First-principles data

At the r²SCAN level, Zr3Cu2Zn [P4/mmm] shows a mean Zr Bader volume of 16.2 Å³, a mean Cu Bader volume of 19.0 Å³ and a mean Zn Bader volume of 19.5 Å³. At the r2SCAN shifted to the HSE06 gap level, Li2HfN2 [P-3m1] shows a photon energy at which the direct absorption coefficient reaches 1 μm⁻¹ of 3.86 eV, a theoretical E_onset − Eg of 0.93 eV, a photon energy at which the direct absorption coefficient reaches 10 μm⁻¹ of 3.94 eV, an optical absorption coefficient for vertical transitions at a wavelength of 589 nm of 0.00 per μm and a maximum theoretical PV efficiency for a 0.5-micrometer-thick absorber (direct absorption only) of 0.1 %. At the r2SCAN+U+rVV10 level, C3H3LiMnO6 [P213] shows a second-order elastic constant C11 of 40.3 GPa, a second-order elastic constant C12 of 6.3 GPa and a second-order elastic constant C44 of 9.8 GPa. According to r2SCAN+rVV10, NpHIBr [R3m] has an effective mass of conduction electrons within the a–b plane of 13 m0 and an effective electron mass in the c direction of 20 m0. According to r2SCAN+rVV10, La6Ge2PS3 [C2/m] has a mean Bader effective charge QB of La of 1.63 e, a mean Bader effective charge QB of Ge of -1.82 e, a mean Bader effective charge QB of P of -1.79 e and a mean Bader effective charge QB of S of -1.45 e. According to r²SCAN, Sc3Ge7 [Cmmm] has a per-atom electron population of the occupied Sc(3d) states of 2.0, an occupied Sc 3d band centre relative to EF of -2.32 eV, a per-atom electron population of the occupied Ge(4s) states of 1.5, an occupied Ge 4s band centre relative to EF of -8.47 eV, a per-atom electron population of the occupied Ge(4p) states of 2.7 and an occupied Ge 4p band centre relative to EF of -3.57 eV. At the r2SCAN+rVV10 level, CsMgRuCl6 [P312] shows a formation energy of -1.6 eV atom⁻¹. At the r²SCAN level, SrLaON [Pbcm] shows an electric field gradient Vzz at N of 1.26 ×10²¹ V/m², a nitrogen electric field gradient (EFG) asymmetry parameter of 0.69, a magnitude of CQ(N) of 0.623 MHz and a max. NQR freq. (N) of 0.575 MHz.